DFT results

crystal  system  functional  remark  result
hydroxylated (101) surface of α-cristobalite SiO₂, 4.9 OH nm⁻², all single silanols  reaction O-Hf(C5H5)(NMe2)2* + H → O-Hf(C5H5)(NMe2)* + HNMe2 (ligand's removal by a hydrogen atom; following O-H* + HfCp(NMe2)3 → O-Hf(C5H5)(NMe2)2* + HNMe2; the grafted Hf is bonded to one O of the surface), periodic surface cell, 1.63 nm²  r²SCAN+rVV10  not checked against measurements; the surface has already gained unpaired spins  activation barrier relative to the adsorbed state 0.26 eV
Si(100)-(2×1) surface with every surface dimer terminated by one H per atom  etch step (*O)2(*SiH)SiH + H(g) → (*O)2SiH2 + *SiH• (H• breaking the Si-Si dimer bond; O inserted in two of its back bonds), 1.18 nm^2 surface supercell  r²SCAN+rVV10  this method missed its lab check on barriers; no saddle was found; semilocal DFT tends to lower or remove radicals' barriers  energy barrier from the start of the reaction path 0.00 eV